Simulation summary

Crystal & Case & Functional & Remark & Binding energy of the Ag 3d5/2 photoemission line (zero at the Fermi level, calibrated using one measured line) [eV] & XPS chemical shift of Ag 3d5/2 from the substrate component [eV] & ΔBE_initial(Ag 3d5/2) vs. substrate peak [eV] & Ag 3d5/2 final-state shift vs. the substrate line [eV] \\
\hline
clean Ag(111) & surface Ag atom (bonded to H and 9 Ag, and to N of the adsorbate; 0.1 Å above the adsorbate-free surface's top heavy atom) beside the adsorbed product of the step N2H4 → NHNH2* + H* (N2H4 dissociates at a bond to H), coverage 0.87 per nm² & r²SCAN ΔSCF on r²SCAN+rVV10 geometries & the product may have lower forms & 368.01 & -0.30 & -0.26 & -0.04 \\